Simulation summary

When polar orthorhombic ZrO2 (space group Pca2₁) (in-plane cell vectors of the polar phase's (011) plane scaled by 0% biaxial strain, own orientation of lowest energy) is calculated with HSE06 on r²SCAN+rVV10 geometries (remark: not checked against measurements), the ΔE vs. polar Pca21 film is 0.0 meV per formula unit.

We ran LDA on aluminum and niobium co-doped HfO2, antipolar orthorhombic phase (Pbca), at 6.25% and 6.25% of cation sites, respectively (lattice-matched to the polar phase's (001) plane under -2% biaxial strain, own minimum-energy orientation, cation disorder from a single Hf28Al2Nb2O64 SQS) (remark: not checked against measurements) and found that its ΔE vs. polar Pca21 film is -23.3 meV per formula unit.

When Ti-doped monoclinic Hf0.5Zr0.5O2 (P21/c) with 12.5% of cation sites substituted (lattice-matched to the polar phase's (111) plane under 0% biaxial strain, own minimum-energy orientation, cation disorder from a single Hf14Zr14Ti4O64 SQS) is calculated with GGA-PBEsol (remark: not checked against measurements; the monoclinic phase is strongly distorted), the ΔE vs. polar Pca21 film is 15.4 meV per formula unit.

When tetragonal (P42/nmc) Hf0.5Zr0.5O2 (clamped to the polar phase's (011) plane at +1% biaxial strain, in its own lowest orientation, one quasi-random Hf16Zr16O64 cell) is calculated with HSE06 on r²SCAN+rVV10 geometries (remark: the same calculation in r2SCAN+rVV10 missed its lab check), the ΔE vs. polar Pca21 film is 62.4 meV per formula unit.

When tetragonal (P42/nmc) Hf0.5Zr0.5O2 with Sr on 3.12% of the cation sites and compensating vacancies on 1.56% of the O sites (clamped to the polar phase's (001) plane at -1% biaxial strain, in its own lowest orientation, one quasi-random Zr16Hf15SrO63 cell) is calculated with HSE06 on r²SCAN+rVV10 geometries (remark: the same calculation in r2SCAN+rVV10 missed its lab check), the ΔE vs. polar Pca21 film is 40.9 meV per formula unit.